Calculated properties

- NH2 adsorbed on the (111) facet of CoSi2 with Si as the terminating layer: rev-vdW-DF2 shortest bond from adsorbate N to surface Si 1.79 Å, shortest bond from adsorbate N to surface Co 2.08 Å, N-H bond length within the adsorbate 1.02 Å